DFT results

elementary step cyclo[C(CH2CH3)CHCH(O)CHCHCH]* → cyclo[C(CHCH3)CHCH(O)CHCHCH]* + H* on the Mo(111) surface by harmonic transition-state theory on r²SCAN+rVV10//rev-vdW-DF2 (remark: the same calculation in rev-vdW-DF2 missed its lab check on barriers) -> log10 of the forward rate constant in s⁻¹ at 200 °C 10.9, log10 of the forward rate constant in s⁻¹ at 300 °C 11.2, log10 of the forward rate constant in s⁻¹ at 400 °C 11.5, log10 of the reverse rate coefficient in s⁻¹ per surface site at 300 °C, for unit coverages of the reacting species 6.9